Simulation summary

At the r2SCAN level, the (110) AlFe₂Mo surface [Fm3̄m, No. 225] shows a DFT-r2SCAN adsorption energy of atomic oxygen of -1.233 eV. At the r2SCAN+rVV10 level, K2Li2SnTe4 [Ibam] shows a heat of formation of -0.94 eV per atom. At the r2SCAN level, Fe₃GeRh₄ [P4/mmm, No. 123] shows a heat of formation of -0.31 eV per atom. At the r2SCAN+rVV10 level, Li₂MgSe₄Si [Pmn2₁, No. 31] shows an area-weighted mean surface energy from the Wulff construction of 0.45 J/m2 and an energy of formation for a particle 5 nanometres in size of -1.034 eV per atom.